{"formula": "NiPtS2Br2", "sg": "P-3m1, #164", "case": "temperature: 300", "xc": "r²SCAN+rVV10", "share of the heat-carrying phonons' scattering that is by four-phonon collisions at 300 K by the Boltzmann equation in r2SCAN [%]": 8.6, "free path beyond which half of the heat is carried at 300 K by the Boltzmann equation in r2SCAN [nm]": 96.6}